- A15 Cr3Ge: r²SCAN B_0 74 GPa
- Tb6Ni7Ga5 [Cm]: PBE B_0 92 GPa
- LiCu2Sn [P6_3/mmc]: r²SCAN B_0 86 GPa
- full-Heusler Co2VGa: r²SCAN B_0 212 GPa